Simulation summary

## C12H16Cl2N4O5 in P-1
r2SCAN+rVV10 results
mean Bader charge (C): 0.56 e
mean Bader charge (H): 0.40 e
mean Bader charge (O): -1.24 e
mean Bader charge (N): -1.33 e
mean Bader charge (Cl): -0.76 e